{"formula": "zinc aluminate spinel", "sg": "Fd-3m", "case": "Ru_Zn center, 1 in 4", "xc": "HSE06", "ΔE_sub [eV]": 4.53}
{"formula": "Pb3SSe2", "sg": "C2/c", "case": "Te_S center, 1 in 6", "xc": "PBEsol", "ΔE_sub [eV]": 0.53}
{"formula": "LaPd4Al", "sg": "Cmmm", "case": "Hf substituting for La, 1 in 6", "xc": "PBEsol", "ΔE_sub [eV]": 1.71}
{"formula": "Sr2MgTeO6", "sg": "C2/m", "case": "Bi_Sr center, 1 in 6", "xc": "PET-OMAD-S (machine-learned potential)", "ΔE_sub [eV]": 4.89}
{"formula": "BaCu3S3", "sg": "R-3", "case": "I_S center, 1 in 12", "xc": "optB88-vdW", "remark": "doubtful: it includes the strain energy of another functional's geometry", "ΔE_sub [eV]": -0.14}
{"formula": "L12 NbRu3", "case": "Pb_Nb center, 1 in 8", "xc": "PBEsol", "remark": "doubtful", "ΔE_sub [eV]": 2.90}
{"formula": "Mg4RhGa", "sg": "I4/mcm", "case": "Cd_Ga center, 1 in 4", "xc": "SevenNet-0 (machine-learned potential)", "ΔE_sub [eV]": 0.40}
{"formula": "orthorhombic perovskite potassium metaniobate", "case": "Re_Nb center, 1 in 6", "xc": "r2SCAN+D3(BJ)-ATM", "remark": "doubtful: it includes the strain energy of another functional's geometry", "ΔE_sub [eV]": 4.86}
{"formula": "YAlCO", "sg": "P63mc", "case": "Si_C center, 1 in 8", "xc": "r2SCAN+D3(BJ)-ATM", "ΔE_sub [eV]": 1.68}
{"formula": "rock-salt InAs", "sg": "Fm-3m", "case": "Br substituting for As, 1 in 16", "xc": "HSE06", "remark": "doubtful: it includes the strain energy of another functional's geometry", "ΔE_sub [eV]": -1.70}
{"formula": "Tl2Pt2O7 pyrochlore", "case": "Ga_Tl center, 1 in 8", "xc": "HSE06", "remark": "doubtful: it includes the strain energy of another functional's geometry", "ΔE_sub [eV]": -2.16}
{"formula": "Ba3Ti2PbO9", "sg": "P-3m1", "case": "Cl_O center (next to 2 Ti), 1 in 18", "xc": "SOGGA", "remark": "doubtful: it includes the strain energy of another functional's geometry", "ΔE_sub [eV]": 2.41}
{"formula": "PtCu3Zn4", "sg": "Pmma", "case": "Ga_Zn center (site 2 of 2), 1 in 16", "xc": "AM05", "remark": "doubtful: it includes the strain energy of another functional's geometry", "ΔE_sub [eV]": -0.10}
{"formula": "AgBC4N4 (silver tetracyanoborate)", "sg": "P-43m", "case": "P_N center, 1 in 16", "xc": "PET-OMat-S+D3(BJ) (machine-learned potential)", "ΔE_sub [eV]": 1.92}
{"formula": "Ga3Al4PAs6", "sg": "Cm", "case": "Si substituting for Ga (next to 2 As and 2 P), 1 in 6", "xc": "r2SCAN", "remark": "doubtful", "ΔE_sub [eV]": 1.64}
{"formula": "Fe3Co5", "sg": "P4mm", "case": "Ru substituting for Co (site 1 of 5), 1 in 20", "xc": "r2SCAN+rVV10", "remark": "doubtful: it includes the strain energy of another functional's geometry", "ΔE_sub [eV]": 0.59}
{"formula": "IrNi2Zn4", "sg": "I4/mmm", "case": "Ru_Ir center, 1 in 4", "xc": "r2SCAN", "ΔE_sub [eV]": 0.76}
{"formula": "MgNiZn11", "sg": "P-1", "case": "Co_Zn center (next to 10 Zn), 1 in 22", "xc": "BEEF-vdW", "remark": "doubtful", "ΔE_sub [eV]": -0.53}
{"formula": "TiNb3C2N2", "sg": "I4/mmm", "case": "Hf substituting for Nb (next to 2 C and 4 N), 1 in 12", "xc": "r2SCAN", "remark": "doubtful", "ΔE_sub [eV]": -1.43}
{"formula": "Sr3MnN3", "sg": "P63/m", "case": "P_N center, 1 in 12", "xc": "MACE-MPA-0 (machine-learned potential)", "ΔE_sub [eV]": 0.59}
{"formula": "InP (indium monophosphide)", "case": "Be_In center, 1 in 16", "xc": "r2SCAN", "remark": "doubtful", "ΔE_sub [eV]": 0.93}
{"formula": "Nb14VSn", "sg": "P4/mmm", "case": "Ta_Nb center (site 3 of 5), 1 in 28", "xc": "optB86b-vdW", "remark": "doubtful: it includes the strain energy of another functional's geometry", "ΔE_sub [eV]": 0.04}
{"formula": "ZrTiN2", "sg": "P4mm", "case": "C_N center (site 3 of 6), 1 in 24", "xc": "PBEsol", "ΔE_sub [eV]": 1.97}
{"formula": "Al5NAs3Sb", "sg": "Cm", "case": "Te_As center (site 1 of 3), 1 in 18", "xc": "r2SCAN+D3(BJ)-ATM", "remark": "doubtful: it includes the strain energy of another functional's geometry", "ΔE_sub [eV]": 0.73}
{"formula": "HgZn3Te4", "sg": "Pmm2", "case": "Br_Te center (next to 2 Hg and 2 Zn), 1 in 16", "xc": "HSE06", "remark": "doubtful: it includes the strain energy of another functional's geometry", "ΔE_sub [eV]": 0.85}
{"formula": "Mg4STe3", "sg": "Pmn21", "case": "Br_S center, 1 in 4", "xc": "PBEsol", "ΔE_sub [eV]": 1.94}
{"formula": "Sb4Se3Te3", "sg": "Cm", "case": "As_Te center (site 2 of 3), 1 in 9", "xc": "rVV10", "ΔE_sub [eV]": 0.62}
{"formula": "cation-ordered rocksalt trilithium niobate", "case": "Sr_Nb center, 1 in 4", "xc": "optPBE-vdW", "ΔE_sub [eV]": 9.30}
{"formula": "CsCl-type RuSi", "sg": "Pm-3m", "case": "Na substituting for Si, 1 in 16", "xc": "r2SCAN", "ΔE_sub [eV]": 1.51}
{"formula": "HfZr2TiN4", "sg": "P4mm", "case": "Mo_Zr center (site 1 of 2), 1 in 8", "xc": "HSE06", "ΔE_sub [eV]": 3.06}
{"formula": "CuO (copper monoxide)", "sg": "P42/mmc", "case": "Br_O center, 1 in 16", "xc": "r2SCAN+rVV10", "ΔE_sub [eV]": 2.73}
{"formula": "MgZn5SeTe5", "sg": "P1", "case": "Ga_Zn center (site 1 of 5), 1 in 10", "xc": "r2SCAN", "ΔE_sub [eV]": 1.31}